Calculated properties

crystal; system; method; remark; inclination of the molecular tails to the surface normal [deg]
unmodified MgO (100) surface; ordered monolayer of the amine C8H19N (R-NH2 → RNH2*, R = octyl), 3.79 molecules per square nanometre, with 1 in the computational cell; rev-vdW-DF2; "this kind of calculation missed its lab check; such tilts were far too large"; 50
bare α-Al2O3(0001); ordered monolayer of the phosphonic acid C11H26NO3P (R-PO(OH)2 → RPO3H* + H*, R = 11-aminoundecyl, H* on a surface anion), 5.11 molecules per nm², 1 per cell; rev-vdW-DF2; "this kind of calculation missed its lab check; such tilts were far too large; protons moved, so the layer isn't quite the equation's product; includes a rearrangement of the surface"; 32
bare Ru(0001); ordered monolayer of the amine C18H39N (R-NH2 → RNH2*, R = octadecyl), 5.29 molecules per nm², 1 per cell; rev-vdW-DF2; "this kind of calculation missed its lab check; such tilts were far too large"; 2
adsorbate-free Rh(111) surface; ordered monolayer of the thiol C10H5F17S (R-SH → RS* + ½ H2, R = 1H,1H,2H,2H-perfluorodecyl), 2.68 molecules per square nanometre, with 1 in the computational cell; rev-vdW-DF2; "this kind of calculation missed its lab check; such tilts were far too large"; 49
adsorbate-free W(110) surface; ordered monolayer of the phosphonic acid C18H39O3P (R-PO(OH)2 → RPO3H* + ½ H2, R = octadecyl), 3.54 molecules per square nanometre, with 1 in the computational cell; rev-vdW-DF2; "this kind of calculation missed its lab check; such tilts were far too large"; 50
bare NiAl(110); ordered monolayer of the thiol C6HF5S (R-SH → RS* + ½ H2, R = pentafluorophenyl), 2.89 molecules per nm², 1 per cell; rev-vdW-DF2; "this kind of calculation missed its lab check; such tilts were far too large"; 42
H-terminated Ge(111) (one H per surface Ge atom); ordered monolayer of the alkene C6H12 (Ge-H* + R-CH=CH2 → Ge-CH2CH2R*, R = butyl), 3.61 molecules per square nanometre, with 1 in the computational cell; rev-vdW-DF2; "this kind of calculation missed its lab check; such tilts were far too large"; 51